polar orthorhombic HfO<sub>2</sub> (space group Pca2_1) with 6.25% of the cations replaced by V and 3.12% of the anions replaced by N, stress-free, one quasi-random Hf30V2O62N2 cell, single domain, axis 1 the long one and 3 along the polarization as counted from fluorite
functional: r2SCAN+rVV10
clamped-ion piezoelectric constant e33: 0.65 C/m²
internal-strain part of the piezoelectric constant e33: -2.36 C/m²
clamped-ion elastic constant C33: 454 GPa

wurtzite AlN alloyed with Mg and Ge at 4.17% and 4.17% of the cation sites, respectively, stress-free, one quasi-random Al44Mg2Ge2N48 cell, single domain
functional: r2SCAN+rVV10
clamped-ion piezoelectric constant e33: -0.43 C/m²
internal-strain part of the piezoelectric constant e33: 1.92 C/m²
clamped-ion elastic constant C33: 468 GPa